| Formula | Symmetry | Case | Theory | Result |
|---|---|---|---|---|
| Co₂Ga₂Ge | P-3m1 | Sn(Ga) defect, sublattice concentration 1/12 | PBEsol | DOS within ~0.4 eV of E_F 0.609 states/eV per atom |
| L21 NbRu₂Al | - | Ga(Ru) defect, sublattice concentration 1/16 | PBEsol | DOS within ~0.4 eV of E_F 0.341 states/eV per atom |
| stannite copper cadmium tin sulfide | I-42m | - | HSE06 | calculated HOMO-LUMO gap 1.111 eV |
| BaMoWO₆ | P312 | - | vdW-DF-C09 | DOS within ~0.4 eV of E_F 0.381 states/eV per atom; near-E_F spin polarization 76.78 %; largest local magnetic moment (spin contribution) 1.392 Bohr magnetons |